Calculated properties

formula & space group & case & theory & remark & density of states within about 0.2 eV of the Fermi level [states/eV per atom] \\
\hline
tetragonal MgGa2Al2 & I4/mmm, #139 & (100)-oriented surface, 4.1 Å film & PBEsol+D3(BJ) & doubtful & 0.420 \\
monoclinic TaNbMoP3 & Cm, #8 & (010)-oriented surface, 6.5 Å film & DFT-PBEsol & - & 0.744 \\
rhombohedral Ti2Mo3 & R-3m, #166 & (11-20)-oriented surface, 13.2 Å film & DFT (r2SCAN) & - & 0.976 \\
Zr4MnRh3 & P4/mmm & (110) surface, 9.1 Å film & DFT-PBEsol & doubtful & 0.771 \\